| Crystal | Space group | Theory | Remark | Result |
|---|---|---|---|---|
| CsPb2HgBr8 | P-1 | HSE06 | - | computed electronic band gap 0.00 eV |
| Ga4Rh4Ca3 | I-43m | r²SCAN | - | real permittivity ε′ at 633 nm -6.8; imaginary permittivity ε″ at 633 nm 18 |
| Zn2SiO5 | Imm2 | r²SCAN shifted to the HSE06 gap | - | n_∞ 1.62; electronic part of the relative permittivity (ε_el) 2.61; index of refraction at 589 nm 1.63; Δn (long-wavelength limit) 0.074; Δn at 589 nm 0.077; Abbe number 51 |
| OsMnKO6 | P312 | r²SCAN | - | Bader partial charge averaged over K sites 0.91 e; Bader partial charge averaged over Mn sites 1.99 e; Bader partial charge averaged over Os sites 2.73 e; Bader partial charge averaged over O sites -0.94 e |
| Ba2Pd4GaSn3 | P-4m2 | r²SCAN | - | electron occupation of the 4p subshell per gallium atom 2.1; DOS-weighted average of E − E_F over occupied Ga 4p states -2.58 eV; electron occupation of the 5s subshell per tin atom 1.5; DOS-weighted average of E − E_F over occupied Sn 5s states -7.39 eV; electron occupation of the 5p subshell per tin atom 2.9; DOS-weighted average of E − E_F over occupied Sn 5p states -2.54 eV |
| La3Ag4Sn2 | C2/m | r²SCAN | - | stiffness coefficient c11 102 GPa; stiffness coefficient c12 51.5 GPa; stiffness coefficient c13 36.1 GPa; stiffness coefficient c22 129 GPa; stiffness coefficient c23 49.7 GPa; stiffness coefficient c33 87.5 GPa |
| HoAuSn | P63mc | r²SCAN | metallic, and in good metals electrons carry most of the heat | K/μ 1.85; longitudinal wave velocity 3.63 km s⁻¹; v_t 2.04 km s⁻¹; Debye sound velocity v_D 2.27 km s⁻¹; Debye temperature T_D 237 K; theoretical minimum κ_L 0.53 W m-1 K-1 |
| Ru7Lu4Ge6 | Im-3m | r²SCAN | - | nearest-neighbour bond length d(Ru–Ge) 2.57 Å; nearest-neighbour bond length d(Lu–Ru) 2.91 Å |
| InScCsTe3 | P2_1/m | r²SCAN+rVV10 | - | average volume per atom 36.7 Å³ per atom |
| TcZn3Tl2F12 | R-3m | r²SCAN | - | zz component of the Tl electric-field-gradient tensor in its principal axis system 2.64 ×10²¹ V/m²; quadrupole asymmetry parameter for thallium 0.00; zz component of the Zn electric-field-gradient tensor in its principal axis system 7.26 ×10²¹ V/m²; quadrupole asymmetry parameter for zinc 0.31; absolute value of the nuclear quadrupole coupling constant of zinc 21.4 MHz; highest pure quadrupole resonance frequency of zinc 6.31 MHz |
| Sc2Pt4ZnSi3 | P-4m2 | r²SCAN | - | lightness in the CIE L*a*b* color space 74; a* coordinate in CIELAB color space 2; b* 4; chroma (C*_ab) 5 |
| TaTi5N6 | C2/m | r²SCAN | metallic, and in good metals electrons carry most of the heat | K/μ 1.58; longitudinal wave velocity 8.81 km s⁻¹; v_t 5.16 km s⁻¹; Debye sound velocity v_D 5.72 km s⁻¹; Debye temperature T_D 799 K; theoretical minimum κ_L 2.3 W m-1 K-1 |
| GaRuCrHf | F-43m | r²SCAN | - | absolute local spin moment on Cr including SOC 3.09 μB; spin contribution to the total magnetic moment with SOC 3.00 μB per formula unit |
| C21H15NO3 | P-1 | r²SCAN+rVV10 | - | electron band mass 43.00 mₑ |
| CuNiCa2As2 | P-6m2 | r²SCAN | - | unscreened plasma frequency 3.52 eV; rms Fermi velocity ⟨v_F²⟩^(1/2) 5.00 ×10⁵ m/s; ρ_0λ product 22.9 ×10⁻¹⁶ Ω m²; min. plasma freq. 0.69 eV; maximum plasma frequency 4.29 eV; product of bulk resistivity and mean free path (ρ_0λ) along the optimal axis 16.1 ×10⁻¹⁶ Ω m² |
| Co2KRb2F7 | Imm2 | r²SCAN+U | - | nearest-neighbour bond length d(Co–F) 2.03 Å; nearest-neighbour bond length d(Rb–F) 2.83 Å; nearest-neighbour bond length d(K–F) 2.85 Å |